gaseous MoFCl3⁺, doublet, cation of: trichlorofluoromolybdenum by ωB97X-D3(BJ) -> zero point energy (ZPE) 0.184 eV, lowest vibrational frequency in the harmonic approximation 94 1/cm, highest normal-mode frequency (harmonic) 796 1/cm
an isolated pair of neutral Si and Tl atoms, lowest electronic state found, head-on collision, by centre-of-mass energy by scalar-relativistic Hartree-Fock (remark: not checked against measurements) -> minimum interatomic separation R_min in a collision at 300 eV 0.834 angstrom, minimum interatomic separation R_min in a collision at 1000 eV 0.588 angstrom, minimum interatomic separation R_min in a collision at 3000 eV 0.4093 angstrom
free pair of neutral selenium and bromine atoms, lowest-energy electronic solution found, classical scattering integral over the repulsive part of the pair potential, energy as E_CM by scalar-relativistic Hartree-Fock (remark: not checked against measurements) -> momentum-transfer cross section at 100 eV 4.43 Å², momentum-transfer cross section at 300 eV 2.67 Å², momentum-transfer cross section at 1000 eV 1.44 Å², momentum-transfer cross section at 3000 eV 0.751 Å²
SiHCl3 adsorbed on bare Ni(111), coverage 1.20 per nm², intact by r²SCAN+rVV10 (remark: at best metastable, as a reacted form is lower in r2SCAN+rVV10) -> deformation energy of the surface 0.01 eV, ΔE_def of the adsorbate 0.00 eV, interaction energy of the strained adsorbate and surface in the distortion/interaction analysis -0.57 eV, nonlocal dispersion contribution to the adsorption energy -0.41 eV, adsorption ΔZPE 0.00 eV, maximum harmonic frequency of the adsorbate 2297 1/cm
SiH3(NMe2) adsorbed on hydroxylated bixbyite In2O3(111), with 3.4 bridging OH per nm², coverage 0.56 per nm², intact by r²SCAN+rVV10 (remark: not checked against measurements; a bond of the surface opens) -> adsorbate binding energy E_b (more negative = stronger binding) -1.52 eV
gaseous Cu(acac)(NCMe)⁻, doublet, anion of: (acetonitrile)(acetylacetonato)copper by ωB97X-D3(BJ) (remark: the ion is at best metastable) -> shortest central atom–ligand distance d(Cu–O) 1.973 angstrom, center-to-ligand d_max(Cu–O) 2.228 angstrom, Cu-N internuclear distance 1.845 angstrom, min ∠N-Cu-O 120 degrees, largest ∠N–Cu–O 152 degrees, O–Cu–O angle 88 degrees
monoclinic (P21/c) HfO2, clamped to the polar phase's (111) plane at -2% biaxial strain, in its own lowest orientation by r²SCAN+rVV10 (remark: not checked against measurements; the monoclinic phase is strongly distorted) -> total energy relative to the ferroelectric orthorhombic (Pca2_1) film 13.9 meV per formula unit
Pt_3 cluster on monolayer MoS2, most favorable adsorption geometry found, cluster unreacted with the surface by rev-vdW-DF2 (remark: the same calculation in r2SCAN+rVV10 missed its lab check) -> cluster binding energy per atom vs. separated adatoms on the surface (positive = bound) 0.54 eV, detachment energy of one atom to an isolated adatom 1.31 eV, E/atom above the bulk metal 2.29 eV